Simulation summary

We ran binary-encounter-Bethe (BEB) theory on Hartree-Fock orbitals with an ωB97M-V threshold on gaseous BH2(CF3) (name: (trifluoromethyl)borane) (remark: not checked against measurements) and found that its peak total electron-impact ionization cross section is 6.50 Å² and its electron energy at the peak of the ionization cross section is 108 eV.
When gaseous BCl(AsH3) (name: (arsine)chloroboron) is calculated with binary-encounter-Bethe (BEB) theory on Hartree-Fock orbitals with an ωB97M-V threshold (remark: not checked against measurements), the peak total electron-impact ionization cross section is 10.4 Å² and the electron energy at the peak of the ionization cross section is 62 eV.
When gaseous SnOI2 (name: diiodooxotin) is calculated with binary-encounter-Bethe (BEB) theory on Hartree-Fock orbitals with an ωB97M-V threshold (remark: not checked against measurements), the peak total electron-impact ionization cross section is 14.4 Å² and the electron energy at the peak of the ionization cross section is 62 eV.
We ran binary-encounter-Bethe (BEB) theory on Hartree-Fock orbitals with an ωB97M-V threshold on gaseous LaMe (name: methyllanthanum) (remark: not checked against measurements; its ionization threshold is unsure; Hartree-Fock's electronic state may differ from DFT's) and found that its peak total electron-impact ionization cross section is 11.8 Å² and its electron energy at the peak of the ionization cross section is 46 eV.
We ran binary-encounter-Bethe (BEB) theory on Hartree-Fock orbitals with an ωB97M-V threshold on gaseous Al(nPr)Cl2 (name: dichloro(propyl)aluminium) (remark: not checked against measurements) and found that its peak total electron-impact ionization cross section is 16.5 Å² and its electron energy at the peak of the ionization cross section is 71 eV.
We ran binary-encounter-Bethe (BEB) theory on Hartree-Fock orbitals with an ωB97M-V threshold on gaseous WCl (name: tungsten monochloride) (remark: not checked against measurements; its ionization threshold is unsure; Hartree-Fock's electronic state may differ from DFT's) and found that its peak total electron-impact ionization cross section is 9.35 Å² and its electron energy at the peak of the ionization cross section is 62 eV.
When gaseous IO (name: iodine monoxide) is calculated with binary-encounter-Bethe (BEB) theory on Hartree-Fock orbitals with an ωB97M-V threshold (remark: not checked against measurements), the peak total electron-impact ionization cross section is 5.92 Å² and the electron energy at the peak of the ionization cross section is 68 eV.
We ran binary-encounter-Bethe (BEB) theory on Hartree-Fock orbitals with an ωB97M-V threshold on gaseous W(C6H6)(CO)2 (name: (benzene)dicarbonyltungsten) (remark: not checked against measurements; Hartree-Fock's electronic state may differ from DFT's) and found that its peak total electron-impact ionization cross section is 24.5 Å² and its electron energy at the peak of the ionization cross section is 74 eV.
When gaseous PbOF (name: fluorooxolead) is calculated with binary-encounter-Bethe (BEB) theory on Hartree-Fock orbitals with an ωB97M-V threshold (remark: not checked against measurements; too low, as an outer core shell is left out), the peak total electron-impact ionization cross section is 5.64 Å² and the electron energy at the peak of the ionization cross section is 88 eV.
When gaseous Hf(MeCp)(NMe2)2 (name: bis(dimethylamido)(methylcyclopentadienyl)hafnium) is calculated with binary-encounter-Bethe (BEB) theory on Hartree-Fock orbitals with an ωB97M-V threshold (remark: not checked against measurements; Hartree-Fock's electronic state may differ from DFT's), the peak total electron-impact ionization cross section is 33.9 Å² and the electron energy at the peak of the ionization cross section is 72 eV.
When gaseous GeHEt (name: ethylhydridogermanium) is calculated with binary-encounter-Bethe (BEB) theory on Hartree-Fock orbitals with an ωB97M-V threshold (remark: not checked against measurements), the peak total electron-impact ionization cross section is 10.0 Å² and the electron energy at the peak of the ionization cross section is 63 eV.
We ran binary-encounter-Bethe (BEB) theory on Hartree-Fock orbitals with an ωB97M-V threshold on gaseous BF (name: boron monofluoride) (remark: not checked against measurements) and found that its peak total electron-impact ionization cross section is 2.71 Å² and its electron energy at the peak of the ionization cross section is 87 eV.